Simulation summary

Compound; System; Functional; Remark; Result
tetragonal (P42/nmc) Hf0.5Zr0.5O2 with Gd on 6.25% of the cation sites, Ce on 3.12% of the cation sites and compensating vacancies on 1.56% of the O sites; stress-free, one quasi-random Zr15Hf14Gd2CeO63 cell; r2SCAN+rVV10; -; "effective CN of Ce 7.8; mean Ce bond length 2.319 Å; effective CN of O 3.4; mean O bond length 2.161 Å"
HfO₂ in the orthorhombic Pbcn structure with 6.25% Ce substitution on the cation sublattice; coherent with the (001) plane of the polar phase at -2% biaxial strain, in its own most stable orientation, one SQS supercell (Hf₃₀Ce₂O₆₄); r2SCAN+rVV10; -; "effective CN of Ce 5.8; mean Ce bond length 2.224 Å; effective CN of Hf 5.8; mean Hf bond length 2.077 Å; effective CN of O 2.9; mean O bond length 2.083 Å"
Hf₀.₅Zr₀.₅O₂:Ce (6.25 cat%) in the monoclinic P21/c phase; coherent with the (001) plane of the polar phase at +1% biaxial strain, in its own most stable orientation, one SQS supercell (Hf₁₅Zr₁₅Ce₂O₆₄); r2SCAN+rVV10; -; "effective CN of Ce 6.7; mean Ce bond length 2.258 Å; effective CN of Hf 6.8; mean Hf bond length 2.138 Å; effective CN of Zr 6.8; mean Zr bond length 2.152 Å"
polar orthorhombic (Pca21) Hf₀.₂₅Zr₀.₇₅O₂ with Ce on 3.12% of the cation sites; fully relaxed Zr₂₄Hf₇CeO₆₄ supercell, one special quasi-random structure; r2SCAN+rVV10; -; "effective CN of Ce 6.7; mean Ce bond length 2.260 Å; effective CN of Zr 6.8; mean Zr bond length 2.147 Å; effective CN of Hf 6.8; mean Hf bond length 2.135 Å"
HfO₂, tetragonal, S.G. P42/nmc, 37.5% of cation sites occupied by Ce; fully relaxed Hf₂₀Ce₁₂O₆₄ supercell, one special quasi-random structure; r2SCAN+rVV10; the tetragonal cell is distorted, and is tetragonal only on average; "effective CN of Ce 7.5; mean Ce bond length 2.310 Å; effective CN of Hf 6.6; mean Hf bond length 2.144 Å; effective CN of O 3.4; mean O bond length 2.195 Å"
polar orthorhombic (Pca21) Hf0.5Zr0.5O2 with Ce on 12.5% of the cation sites; (001) film at 0% biaxial strain, one quasi-random Hf14Zr14Ce4O64 cell; r2SCAN+rVV10; -; "effective CN of Ce 6.8; mean Ce bond length 2.270 Å; effective CN of Hf 6.8; mean Hf bond length 2.137 Å; effective CN of Zr 6.7; mean Zr bond length 2.149 Å"
HfO₂:Ce (12.5 cat%) in the monoclinic P21/c phase; coherent with the (111) plane of the polar phase at +2% biaxial strain, in its own most stable orientation, one SQS supercell (Hf₂₈Ce₄O₆₄); r2SCAN+rVV10; -; "effective CN of Ce 6.6; mean Ce bond length 2.251 Å; effective CN of Hf 6.7; mean Hf bond length 2.131 Å; effective CN of O 3.3; mean O bond length 2.139 Å"
ZrO₂, tetragonal, S.G. P42/nmc, 25% of cation sites occupied by Ce; fully relaxed Zr₂₄Ce₈O₆₄ supercell, one special quasi-random structure; r2SCAN+rVV10; -; "effective CN of Ce 7.7; mean Ce bond length 2.306 Å; effective CN of Zr 6.7; mean Zr bond length 2.164 Å; effective CN of O 3.4; mean O bond length 2.196 Å"
polar orthorhombic (Pca21) ZrO2 with Ce on 6.25% of the cation sites; clamped to the polar phase's (001) plane at -2% biaxial strain, in its own lowest orientation, one quasi-random Zr30Ce2O64 cell; r2SCAN+rVV10; -; "effective CN of Ce 6.7; mean Ce bond length 2.263 Å; effective CN of Zr 6.7; mean Zr bond length 2.147 Å; effective CN of O 3.4; mean O bond length 2.150 Å"
Hf₀.₅Zr₀.₅O₂, tetragonal, S.G. P42/nmc, 37.5% of cation sites occupied by Ce; fully relaxed Ce₁₂Hf₁₀Zr₁₀O₆₄ supercell, one special quasi-random structure; r2SCAN+rVV10; -; "effective CN of Ce 7.6; mean Ce bond length 2.311 Å; effective CN of Hf 6.7; mean Hf bond length 2.154 Å; effective CN of Zr 6.7; mean Zr bond length 2.172 Å"
Hf₀.₂₅Zr₀.₇₅O₂, tetragonal, S.G. P42/nmc, 6.25% of cation sites occupied by Ce; fully relaxed Zr₂₃Hf₇Ce₂O₆₄ supercell, one special quasi-random structure; r2SCAN+rVV10; -; "effective CN of Ce 7.6; mean Ce bond length 2.292 Å; effective CN of Zr 6.7; mean Zr bond length 2.159 Å; effective CN of Hf 6.5; mean Hf bond length 2.140 Å"
Pca2_1 ZrO₂:Ce (12.5% of cation sites) with the dopants placed in successive adjacent cation planes perpendicular to the polar phase's c axis; Zr₂₈Ce₄O₆₄ supercell, zero stress; r2SCAN+rVV10; -; "effective CN of Ce 6.8; mean Ce bond length 2.271 Å; effective CN of Zr 6.7; mean Zr bond length 2.150 Å; effective CN of O 3.4; mean O bond length 2.160 Å"
ZrO₂, tetragonal, S.G. P42/nmc, 18.8% of cation sites occupied by Ce; fully relaxed Zr₂₆Ce₆O₆₄ supercell, one special quasi-random structure; r2SCAN+rVV10; -; "effective CN of Ce 7.6; mean Ce bond length 2.302 Å; effective CN of Zr 6.7; mean Zr bond length 2.163 Å; effective CN of O 3.4; mean O bond length 2.187 Å"
polar orthorhombic (Pca21) HfO₂ with Ce on 18.8% of the cation sites; fully relaxed Hf₂₆Ce₆O₆₄ supercell, one special quasi-random structure; r2SCAN+rVV10; -; "effective CN of Ce 6.8; mean Ce bond length 2.270 Å; effective CN of Hf 6.7; mean Hf bond length 2.138 Å; effective CN of O 3.4; mean O bond length 2.155 Å"
ZrO₂:Ce (3.12 cat%) in the monoclinic P21/c phase; fully relaxed Zr₃₁CeO₆₄ supercell, one special quasi-random structure; r2SCAN+rVV10; -; "effective CN of Ce 6.7; mean Ce bond length 2.251 Å; effective CN of Zr 6.7; mean Zr bond length 2.144 Å; effective CN of O 3.4; mean O bond length 2.147 Å"